Simulation summary

strontium calcium copper phosphide SrCaCu2P2 (space group P-3m1) / DFT (PBEsol) (remark: without LO-TO splitting) / highest optical phonon frequency at Γ: 293 cm-1
intermetallic Mn3Co (space group P4/mmm) / MEAM (force field) (remark: without LO-TO splitting) / highest optical phonon frequency at Γ: 212 cm-1